DFT results

rutile-type F₂V; r²SCAN+U and HSE06; electronic permittivity 2.42; ionic permittivity 1.82; refractive index 1.55; birefringence 0.023; reflectance below the gap 0.047; electronic polarisability 2.87 Å³ per formula unit
CrO₈P₂Sn in P2₁/m, at 600 K; r²SCAN+U; median free path (heat carriers) 16 nm; median speed (heat carriers) 2.8 km/s; median lifetime (heat carriers) 5.3 ps
Mn2CrSe3S in Cm, at 300 K; r²SCAN (remark: metallic, and in good metals electrons carry most of the heat; the lattice part leaves out scattering by electrons, so may be too high); lattice thermal conductivity 1.9 W/(m K); isotopically pure lattice thermal conductivity 1.9 W/(m K); lattice thermal conductivity in 100 nm grains 1.6 W/(m K); lattice thermal diffusivity 0.97 mm²/s; isochoric heat capacity 1.97 MJ/(m³ K); heat capacity weighted anharmonic linewidth percent of frequency 2.7
Fe₆Ge₆Nb in P6/mmm; PBEsol; current weighted mean free path at 300 K 1.2 nm; size of the currents spin polarisation 0.0 %
BiP5 in P21/m; r²SCAN + spin-orbit coupling (remark: The undoped crystal's own electrons and holes change the coefficient by 10 μV/K or more up to 10²⁰ per cm³ at 300 K, up to 10²⁰ at 600 K and up to 10²⁰ at 900 K, and the second set's often at heavier doping and lower temperature too. Those values, of which some even have their sign reversed, hang on the overlap, and on giving electrons and holes the same relaxation time. r2SCAN can close a real gap. HSE06 gives these bands no gap); undoped carriers of each sign (300 K) 1.2e+20 per cm³; undoped carriers of each sign (600 K) 1.7e+20 per cm³; undoped carriers of each sign (900 K) 2.3e+20 per cm³
ordered YSb₀.₂P₀.₈ in R3̄m; PBEsol + spin-orbit coupling; phonon energy below which half of the resistivity at 77 K lies 13 meV
AgAlSeTe in Cc; HSE06; electronic permittivity 6.57; refractive index 2.56; birefringence 0.055; reflectance below the gap 0.193; electronic polarisability 16.8 Å³ per formula unit
F₆IrNi in R3̄, at 300 K; r²SCAN+U; lattice thermal conductivity 11 W/(m K); isotopically pure lattice thermal conductivity 11 W/(m K); lattice thermal conductivity in 100 nm grains 7.3 W/(m K); lattice thermal diffusivity 3.8 mm²/s; isochoric heat capacity 2.81 MJ/(m³ K); heat capacity weighted anharmonic linewidth percent of frequency 2.6